First-principles data

An N atom (bonded to 2 C and Zr; one of 3 alike) of intact adsorbed Zr(NEtMe)4 on amorphous Al2O3 with 7.2 OH per nm² (coverage 0.45 per nm²) was studied in PBEsol ΔSCF on r2SCAN+rVV10 geometries (remark: its lab check passed, but had no case like this; one small patch, and a learned potential made the glass; the surface is metastable, as it has a lower form; at best metastable, as a reacted form is lower; a bond of the surface opens), where its N 1s core ionization energy (relative to the vacuum level of the surface with no adsorbate, calibrated using one experimental peak) equals 403.09 eV. A surface N atom (bonded to 2 H and 2 Si; donating 2 H bonds to O; 1.3 Å below the adsorbate-free surface's top heavy atom) beside intact adsorbed Si2Cl6 on OH- and NH-covered beta-phase Si3N4(0001) (6.0 and 6.0 per nm², respectively) (adsorbed at an areal density of 0.67/nm²) was studied in PBEsol ΔSCF on r2SCAN+rVV10 geometries (remark: its lab check passed, but had no case like this; the surface is metastable, as it has a lower form; partly dissociated, with a bond stretched by over 18%; a bond of the surface opens), where its N 1s core ionization energy (relative to the vacuum level of the surface with no adsorbate, calibrated using one experimental peak) equals 405.73 eV and its nitrogen 1s core-electron binding energy shift (ΔCEBE) from the same level in the substrate equals 2.81 eV. Within r2SCAN ΔSCF on r2SCAN+rVV10 geometries, a surface N atom (bonded to 3 Ga, and to Al of the adsorbate; 0.1 Å above the adsorbate-free surface's top heavy atom) beside intact adsorbed AlEt3 on bare, unpassivated (10-10) GaN (adsorbed at an areal density of 1.01/nm²) (remark: its lab check passed, but had no case like this; at best metastable, as a reacted form is lower) is found to have a N 1s core ionization energy (relative to the vacuum level of the surface with no adsorbate, calibrated using one experimental peak) of 402.03 eV, a nitrogen 1s core-electron binding energy shift (ΔCEBE) from the same level in the substrate of 0.24 eV, an initial-state N 1s chemical shift referenced to the substrate signal of 0.07 eV and a N 1s core-level shift from the substrate line (final-state part only) of 0.17 eV. A surface N atom (bonded to 3 Al, and to Si of the adsorbate; 0.2 Å above the adsorbate-free surface's top heavy atom) beside reacted SiHCl3 (split into Cl2HSi (on Al and N) and Cl (on Al)) on bare, unpassivated (10-10) AlN (adsorbed at an areal density of 1.08/nm²) was studied in PBEsol ΔSCF on r2SCAN+rVV10 geometries (remark: its lab check passed, but had no case like this; other products may be lower), where its N 1s core ionization energy (relative to the vacuum level of the surface with no adsorbate, calibrated using one experimental peak) equals 402.65 eV and its nitrogen 1s core-electron binding energy shift (ΔCEBE) from the same level in the substrate equals 1.30 eV.